Computed values

gas-phase dissociation PdCp(OH) → PdCp + OH / r2SCAN-D4//ωB97X-D3(BJ) (remark: not checked against measurements; a ground state's spin is unsure; a structure keeps a stray imaginary mode) / ΔE_diss(0 K): 3.06 eV
the gas-phase dissociation SnMe2(vinyl) → SnMe(vinyl) + CH3 / CCSD(T)//ωB97X-D3(BJ) (remark: not checked against measurements) / ΔE_diss(0 K): 1.58 eV
cleavage of the Sn(OH)₂–F bond in gas-phase SnF(OH)₂ / CCSD(T)//ωB97X-D3(BJ) (remark: not checked against measurements) / ΔE_diss(0 K): 2.86 eV
the gas-phase dissociation MoOClI → MoOCl + I / ωB97M-V//ωB97X-D3(BJ) (remark: not checked against measurements) / ΔE_diss(0 K): 2.99 eV
cleavage of the ZrCl₂(NH₂)–Cl bond in gas-phase ZrCl₃(NH₂) / B2GP-PLYP-D3(BJ)//ωB97X-D3(BJ) (remark: not checked against measurements) / ΔE_diss(0 K): 5.00 eV
cleavage of the SnH₃–I bond in gas-phase SnH₃I / PBE0-D3(BJ)//ωB97X-D3(BJ) (remark: not checked against measurements) / ΔE_diss(0 K): 2.78 eV
cleavage of the Hf(OH)₂–Cl bond in gas-phase HfCl(OH)₂ / CCSD(T)//ωB97X-D3(BJ) (remark: not checked against measurements) / ΔE_diss(0 K): 4.98 eV
cleavage of the RhF(OH)–F bond in gas-phase RhF₂(OH) / ωB97M-V//ωB97X-D3(BJ) (remark: not checked against measurements) / ΔE_diss(0 K): 2.84 eV